Calculations on the (001) surface plane of orthorhombic perovskite ScCrO3 (7.5 Å thick film) with DFT-r2SCAN (remark: not the ground state) yield an E_vac − E_VBM of 5.0 eV.
Calculations on a two-dimensional (2D) nanosheet of NbS2F2 in P-1 (2-layer) with r²SCAN+D3(BJ)-ATM+SOC yield an E_vac − E_VBM of 5.7 eV.
With PBEsol+D3(BJ)+SOC, we obtain for a two-dimensional (2D) nanosheet of Ga2SeS in R3m (1 ML) (remark: doubtful) an E_vac − E_VBM of 5.9 eV.
With DFT-r2SCAN, we obtain for the (001) surface of GeO2 in C2/m (15.1 Å film) an E_vac − E_VBM of 8.7 eV.
With DFT-HSE06, we obtain for a two-dimensional (2D) nanosheet of Cu2CrSe4 in P-42m (2-layer) an E_vac − E_VBM of 5.4 eV.
With DFT-HSE06, we obtain for a (100) film of KCuO2 (about 9 Å thick, with Na for the outermost K) an E_vac − E_VBM of 5.9 eV.
With r²SCAN+D3(BJ), we obtain for a two-dimensional (2D) nanosheet of BSe in R-3m (4-layer) an E_vac − E_VBM of 5.1 eV.
Calculations on a (010)-oriented film of Cd2HgTe3 (roughly 14 Å in thickness, a {110} face of the cubic parent, outermost tellurium substituted with sulfur) with HISS yield an E_vac − E_VBM of 5.9 eV.
With DFT-PBEsol, we obtain for the (010) surface plane of InAlBSb3 in Cm (4.2 Å thick film) an E_vac − E_VBM of 4.9 eV.
With optB88-vdW, we obtain for the (001) surface plane of Li3Ba2NbN4 in C2/c (9.6 Å thick film) an E_vac − E_VBM of 3.3 eV.
Calculations on the (001) surface plane of tetragonal Na3SbS4 in P-42_1c (10.8 Å thick film) with DFT (LDA) yield an E_vac − E_VBM of 6.2 eV.
Calculations on the (110) surface plane of full-Heusler Ba2AuSb (11.5 Å thick film) with HISS yield an E_vac − E_VBM of 3.3 eV.
Calculations on the (010) surface plane of Y4N2Te3 in C2/m (4.0 Å thick film) with DFT-HSE06 yield an E_vac − E_VBM of 6.1 eV.
With mBEEF, we obtain for the (110) surface plane of YLuS3 in Cmcm (10.7 Å thick film) an E_vac − E_VBM of 5.7 eV.
Calculations on a two-dimensional (2D) nanosheet of Mo3S2Se3Te in Cm (2-layer) with SG4 (remark: doubtful) yield an E_vac − E_VBM of 4.2 eV.
With optB88-vdW, we obtain for the (10-11) surface plane of SrMn2F6 in P-31m (7.0 Å thick film) an E_vac − E_VBM of 4.5 eV.